Calculated properties

C8H5F6NO4S2 (Fdd2, orthorhombic) | r2SCAN+rVV10 | electron occupation of the 2p subshell per carbon atom: 2.5 | DOS-weighted average of E − E_VBM over occupied C 2p states: -4.50 eV | electron occupation of the 1s subshell per hydrogen atom: 0.7 | DOS-weighted average of E − E_VBM over occupied H 1s states: -4.88 eV | electron occupation of the 2p subshell per oxygen atom: 4.7 | DOS-weighted average of E − E_VBM over occupied O 2p states: -3.77 eV
Ba4As2O (Cmce, orthorhombic) | r2SCAN+rVV10 | electron occupation of the 2p subshell per oxygen atom: 5.3 | DOS-weighted average of E − E_VBM over occupied O 2p states: -2.70 eV
Ir6VTi5 (Immm, orthorhombic) | r²SCAN | electron occupation of the 3d subshell per titanium atom: 2.8 | normalized first moment of the occupied Ti 3d projected density of states about E_F: -2.90 eV | electron occupation of the 3d subshell per vanadium atom: 3.8 | normalized first moment of the occupied V 3d projected density of states about E_F: -1.98 eV | electron occupation of the 5d subshell per iridium atom: 7.9 | normalized first moment of the occupied Ir 5d projected density of states about E_F: -3.56 eV
AuSc2YN (P4/mmm, tetragonal) | r²SCAN | electron occupation of the 2p subshell per nitrogen atom: 4.2 | normalized first moment of the occupied N 2p projected density of states about E_F: -4.20 eV